DFT results

Crystal	Space group	Case	Method	Result
NbRu2Ge	Fm-3m, #225	constrained to the HfRu2Ge lattice	DFT (LDA)	electronic density of states near the Fermi level (within about 0.2 eV) 1.506 states/eV per atom; Fermi velocity averaged over the Fermi surface 1.838 10⁵ m/s
ordered Sn0.5Ge1.5C	P3m1, #156	+1.6% biaxial strain in (0001), no Poisson relaxation	OFR2	electronic density of states near the Fermi level (within about 0.2 eV) 0.112 states/eV per atom; strain energy per atom 4.864 meV atom⁻¹; mean in-plane normal stress in the tension-positive convention 3.536 GPa